Compound & Symmetry & Case & Theory & Remark & Surface energy γ [J/m^2] \\
\hline
CdP$_{2}$Si & Pna2$_{1}$ & (210) face & r²SCAN+rVV10 & may be polar & 0.90 \\
C$_{2}$NReTaW & Amm2 & (001) face & DFT (r2SCAN) & - & 2.21 \\
CdN$_{2}$Si & Pna2$_{1}$ & (100) face & r²SCAN+rVV10 & - & 1.95 \\
Ag4HgGe2S7 & Cc & (11-1) surface & DFT (r2SCAN) & - & 0.27 \\
ClLi$_{6}$O$_{5}$V & F$\bar{4}$3m & (211) face & DFT (r2SCAN) & - & 0.71 \\
RhIn3Te & Pnma & (001) surface & DFT (PBEsol) & perhaps lowered by a distortion & 0.28 \\
BaB6 & Pm-3m & (110) surface & r²SCAN+rVV10 & - & 2.50 \\
CsNa2As & Pmmn & (111) surface & r²SCAN+rVV10 & - & 0.35 \\
Ac$_{5}$Nd$_{3}$O$_{12}$ & P3m1 & (02$\bar{2}$1) face & DFT (r2SCAN) & - & 0.79 \\
CdIn4As4Te & P-3m1 & (0001) surface & r²SCAN+rVV10 & - & 0.22 \\
Bi$_{5}$O$_{36}$PbPtSc$_{5}$Sr$_{12}$ & P1 & (010) face & DFT (r2SCAN) & may be polar & 1.18 \\
Li$_{2}$MgNi$_{3}$O$_{8}$ & R$\bar{3}$m & (01$\bar{1}$2) face, non-spin-polarized & DFT (r2SCAN) & may be polar & 1.41 \\
Bi$_{2}$CaO$_{6}$ & P$\bar{3}$1m & (2$\bar{1}$$\bar{1}$2) face & DFT (r2SCAN) & - & 0.83 \\
Sb$_{2}$Sr$_{4}$Te & I$\bar{4}$2d & (100) face & r²SCAN+rVV10 & may be polar & 0.86 \\
GeF2 & P212121 & (021) surface & r²SCAN+rVV10 & - & 0.26 \\
Cd$_{3}$Sn & Pm$\bar{3}$m & (111) face & DFT (r2SCAN) & - & 0.40 \\
Be$_{2}$SiTa$_{3}$ & Fd$\bar{3}$m & (331) face & DFT (r2SCAN) & - & 2.57 \\
Ir$_{2}$S$_{3}$Si & Pc & (20$\bar{1}$) face & r²SCAN+rVV10 & - & 1.50 \\
hexagonal PbPt & - & (10$\bar{1}$0) face & DFT (r2SCAN) & - & 0.73 \\
Pb$_{15}$RhS$_{32}$ & P1 & (010) face & DFT (r2SCAN) & - & 0.33 \\
Ba2Pd3Ag14 & R-3m & (01-12) surface & DFT (r2SCAN) & - & 0.93 \\
double perovskite NbO$_{6}$SmSr$_{2}$ & - & (001) face & DFT (r2SCAN) & - & 1.09 \\
Al$_{6}$Be$_{2}$Os$_{3}$Sc & P6/mmm & (10$\bar{1}$1) face & DFT (r2SCAN) & - & 1.96 \\
Al$_{3}$Cu$_{2}$Y & P6/mmm & (10$\bar{1}$0) face & DFT (r2SCAN) & - & 1.33 \\
LiN$_{5}$Ta$_{3}$Ti & Pmm2 & (111) face & DFT (r2SCAN) & - & 2.32 \\
TiAl2 & Cmmm & (100) surface & DFT (r2SCAN) & - & 1.70 \\
MoNiPd & Pmmn & (011) face, non-spin-polarized & DFT (r2SCAN) & - & 2.30 \\
O$_{3}$ScTl & R$\bar{3}$ & (0001) face & DFT (r2SCAN) & - & 0.88 \\
AcAlCoLaO$_{6}$ & P2$_{1}$/m & (11$\bar{2}$) face, non-spin-polarized & DFT (r2SCAN) & - & 1.66 \\
HfPt$_{2}$ & I4/mmm & (001) face & DFT (r2SCAN) & - & 1.77 \\
SmScO3 & Pnma & (100) surface & DFT (r2SCAN) & - & 1.52 \\
Cr$_{3}$OTi$_{3}$ & Fd$\bar{3}$m & (111) face, non-spin-polarized & DFT (PBEsol) & - & 2.47 \\